one-shot HSE06 on r2SCAN+rVV10 orbitals and geometries run on free-standing (010) slab of polar orthorhombic (Pca21) ZrO2 with 8 cation layers, bulk P along [001], H2O surface density of 2 per 27 Å² on each of the two faces (remark: not checked against measurements) finished: energy relative to the bulk monoclinic (P21/c) phase and free H2O at 0 K = 51.6 meV per cation, energy of the crystal that it was cut from relative to the bulk monoclinic (P21/c) phase = 62.4 meV per cation
r2SCAN+rVV10 run on substrate-free Hf0.5Zr0.5O2 film 5 cation layers thick, cut parallel to the (111) plane of the monoclinic P21/c crystal, cations ordered in alternating Hf and Zr planes, 2 H2O per surface, in-plane cell area 49 Å² (remark: not checked against measurements) finished: energy relative to the bulk monoclinic (P21/c) phase and free H2O at 0 K = 150.8 meV per cation
PBEsol on r2SCAN+rVV10 geometries run on antipolar Pbca HfO2 (011) slab in vacuum (8 cation layers), Miller indices referred to a 10.0 × 5.2 × 5.0 Å cell, 3 H2O adsorbed per 72 Å² surface cell on each side (remark: not checked against measurements) finished: energy relative to the bulk monoclinic (P21/c) phase and free H2O at 0 K = 184.6 meV per cation, energy of the crystal that it was cut from relative to the bulk monoclinic (P21/c) phase = 42.3 meV per cation